Computed values

r²SCAN+SOC gives a neutral Zn-on-Mg antisite defect in MgHfCuZn (F-43m) (vs. pure elements, 32 atoms/cell) a formation energy E$_f$ of 0.10 eV. DFT (r2SCAN) gives the (110) surface of TaPt (P4/mmm) (17.8 Å film) a mean NN distance of 2.781 Å, a z$_{max}$ − z$_{min}$ of the slab's atomic positions of 15.89 Å and a closest atom–atom distance of 2.747 Å. rev-vdW-DF2 gives Ge2AlTaO6 (R3) a calculated direct gap E$_g$,dir of 2.738 eV. hybrid DFT (HSE06) gives TlPbBr$_3$ (100) (Cmcm) (8.7 Å slab) a mean NN distance of 2.918 Å, a z$_{max}$ − z$_{min}$ of the slab's atomic positions of 7.226 Å and a closest atom–atom distance of 2.769 Å. DFT-PBEsol gives CuZnGaS$_3$ (Cm) a S-wave velocity of the polycrystalline material of 2.867 km/s and a Debye temperature from elastic constants of 360.2 K. PBE0 predicts that a neutral O vacancy (site 5 of 6) in CuZn$_2$WO$_6$ (P1) (30 atoms per supercell) has a total magnetization of the cell of 1 Bohr magnetons and a maximum local spin moment of 0.753 Bohr magnetons. DFT-PBEsol gives Ti$_2$WGe$_2$ (P4/mbm) a density of states within about 0.2 eV of the Fermi energy of 0.383 states/eV per atom, a G$_{Hill}$ of 95.97 GPa, an E$_{Hill}$ of 244.4 GPa, an elastic stiffness coefficient c$_{11}$ of 298.6 GPa, an elastic stiffness coefficient c$_{12}$ of 191.2 GPa and an elastic stiffness coefficient c$_{13}$ of 109.0 GPa. HSE03 predicts that a film, in (10-11) orientation, of Zr$_3$O$_2$ (approx. thickness 12 Å, Hf instead of the outermost Zr) has a calculated VBM–CBM gap of 0.00 eV. DFT (r2SCAN) predicts that an Al-on-B substitution in Sc$_2$Rh$_4$Pt$_2$B (I4/mmm) (1 out of 4) has a density of states within about 0.4 eV of the Fermi energy of 0.661 states/eV per atom. DFT-PBEsol gives La4SbSe2S (Imma) an E$_{form}$ of -1.86 eV per atom. DFT (LDA) gives Cr$_2$Si$_2$O$_7$ (C2/m) (remark: not the ground state) a maximum local spin moment of 2.820 Bohr magnetons. DFT (r2SCAN) predicts that a neutral Si vacancy (site 2 of 3) in Mg3GeSi4N8 (C2) (32-atom cell, from the pure elements) has a formation energy E$_f$ of 4.75 eV.